Computed values

β-Si$_3$N$_4$(0001) terminated with 6.0 NH$_2$ and 6.0 NH groups per nm², reaction N-H* + Co(iPr-amd)2 → N-Co(iPr-amd)* + HiPr-amd (first ligand exchange; iPr-amd = N,N'-diisopropylacetamidinato), lateral cell area of 1.50 nm² by ωB97M-V//r2SCAN+rVV10 (remark: r2SCAN+rVV10 missed its lab check on barriers; a higher saddle may lie on the way) => activation barrier from the adsorbed state 0.51 eV, E$_b$,rev referenced to the adsorbed products 0.22 eV, ΔE‡_overall, largest rise from any state to a subsequent one, desorption step included 1.42 eV
AlN(0001) surface with spectator H adatoms away from the reaction site, reaction GaCl(g) + NH2* → NH(GaHCl)* (insertion in a surface bond) at a surface Al atom, θ(H) = 3/4, H adsorbed on a neighbouring Al atom, in-plane cell area 1.00 nm² by rev-vdW-DF2//r2SCAN+rVV10 (remark: not checked against measurements; a lower path may exist; the surface rearranged as it relaxed) => activation barrier from the adsorbed state 2.48 eV, relative energy of the transition state (zero = separated reactants) 0.42 eV
α-cristobalite SiO$_2$(101) with 4.9 Q3 silanols (single Si-OH) per nm², reaction O-SbCl2* + H2O + H2O → O-SbCl(OH)* + HCl + H2O (co-reactant's ligand exchange; following O-H* + SbCl3 → O-SbCl2* + HCl; the grafted Sb is bonded to one O of the surface), lateral cell area of 1.63 nm² by HSE06-D3(BJ)//r2SCAN+rVV10 (remark: r2SCAN+rVV10 missed its lab check on barriers; the saddle may be that of another motion) => activation barrier from the adsorbed state 0.71 eV, relative energy of the transition state (zero = separated reactants) -0.54 eV, reverse activation energy from an intermediate 0.47 eV, ΔE‡_overall, largest rise from any state to a subsequent one, desorption step included 1.88 eV
H/Ge(111) at a coverage of one H on every top-layer Ge atom, etch step (*Ge)GeCl3 + HF(g) → *GeH + GeCl3F(g) (HF breaking the last Ge-Ge back bond), 1.25 nm² slab model by rev-vdW-DF2//r2SCAN+rVV10 (remark: r2SCAN+rVV10 missed its lab check on barriers) => energy barrier from the adsorbed reactants to the transition state 2.15 eV, transition state energy E$_{TS}$ referenced to the free reactants 1.90 eV, reverse activation barrier with respect to the adsorbed final state 1.52 eV
clean GaN(10$\bar{1}$0) surface, etch step PF3(g) → F (on 1 Ga) + PF2 (on 1 Ga and 1 N), with the surface's Ga-N formed, and Ga-N parted (PF3 breaking its P-F bond), 0.99 nm² slab model by rev-vdW-DF2//r2SCAN+rVV10 (remark: not checked against measurements; the path starts from an adduct; the saddle covers only a later part of the step) => energy barrier from the adsorbed reactants to the transition state 0.04 eV, transition state energy E$_{TS}$ referenced to the free reactants -0.45 eV, largest energy rise from any state to a later one on the reaction profile (overall barrier) 0.04 eV
clean GaP(001)-2×4 reconstruction with mixed dimers, reaction H2S(g) → SH* + H* (dissociative adsorption; SH goes to the Ga atom and H to the P atom) at the two atoms of one dimer (bare Ga and bare P), lateral cell size 2.36 nm² by rev-vdW-DF2//r2SCAN+rVV10 (remark: r2SCAN+rVV10 missed its lab check on barriers) => E$_a$ (from the adsorbed state) 0.29 eV, transition state energy E$_{TS}$ referenced to the non-interacting reactants -0.21 eV, barrier ΔE‡ to the back reaction 0.92 eV
clean 2×1 Si(001) with all top-layer sites occupied by arsenic, reaction In (adatom) + As (top layer) → In (top layer) + As (adatom) (an adatom's exchange into the top layer), lateral cell area of 2.36 nm² by HSE06-D3(BJ)//r2SCAN+rVV10 (remark: not checked against measurements; a higher saddle may lie on the way) => activation energy 1.53 eV, ΔE‡_rev 0.75 eV
amorphous Al$_2$O$_3$ (7.2 F nm⁻²), ligand transfer F* + HI → I* + HF, which hands I to a top Al atom (originally bonded to 2 O and 2 F), A = 1.11 nm² per surface cell by r2SCAN+rVV10 (remark: this method missed its lab check on barriers; a lower path may exist; one patch of a glass that a learned potential made; the barrier may be largely the molecule's release from another site; the surface is metastable, as it has a lower form) => intrinsic activation energy (relative to the adsorbed reactant) 0.85 eV, apparent activation barrier relative to the separated reactants 0.27 eV, reverse barrier height referenced to the adsorbed products 0.18 eV, max_(i<j) (E$_j$ − E$_i$) along the reaction path, including desorption 0.94 eV
LaF$_3$ surface with (0001) orientation, ligand transfer F* + Ga(CH3)3 → CH3* + GaF(CH3)2, which hands CH3 to a top La atom (originally bonded to 9 F), A = 1.33 nm² per surface cell by RPBE//r2SCAN+rVV10 (remark: r2SCAN+rVV10 missed its lab check on barriers; a higher saddle may lie on the way; a lower path may exist) => intrinsic activation energy (relative to the adsorbed reactant) 1.64 eV, apparent activation barrier relative to the separated reactants 1.86 eV, reverse barrier height referenced to the adsorbed products 0.12 eV
otherwise clean InAs(110), reaction Al(CH3)2* → AlCH3* + CH3* (decomposition of an adsorbed fragment; the group's CH3 moves to a surface In atom that is bonded to its site, and its Al atom bonds to a surface As atom that is two bonds from its site) at two bonded surface atoms (In-CH3 and As-Al(CH3)2), 1.57 nm² cell by ωB97M-V//r2SCAN+rVV10 (remark: r2SCAN+rVV10 missed its lab check on barriers; the surface rearranged as it relaxed) => E$_{act}$, greatest rise from an energy minimum to a first-order saddle point 0.94 eV, ΔE‡_rev 0.27 eV
wurtzite ZnO(0001) with a bridging hydroxyl coverage of 5.6 OH/nm², reaction O-InMe(dmp)* + H2O → O-In(OH)(dmp)* + CH4 (co-reactant's ligand exchange; following O-H* + InMe2(dmp) → O-InMe(dmp)* + CH4; the grafted In is bonded to one O and one OH of the surface; dmp = 3-dimethylaminopropyl), lateral cell area of 1.08 nm² by r2SCAN+rVV10 (remark: this method missed its lab check on barriers; a higher saddle may lie on the way; other bonds change too; the polar slab has an unscreened field; the reference surface relaxed to a lower form) => activation barrier from the adsorbed state 1.44 eV, relative energy of the transition state (zero = separated reactants) 0.36 eV, E$_b$,rev referenced to the adsorbed products 1.06 eV, ΔE‡_overall, largest rise from any state to a subsequent one, desorption step included 1.44 eV
GaN(10$\bar{1}$0) surface without adsorbates, reaction Ga(CH3)3(g) → Ga(CH3)2* + CH3* (dissociative adsorption; Ga(CH3)2 goes to the N atom and CH3 to the B atom) at two bonded surface atoms (bare B and bare N), lateral cell area of 1.32 nm² by ωB97M-V//r2SCAN+rVV10 (remark: r2SCAN+rVV10 missed its lab check on barriers) => activation barrier from the adsorbed state 0.93 eV, relative energy of the transition state (zero = separated reactants) -0.57 eV, ΔE‡_rev 0.64 eV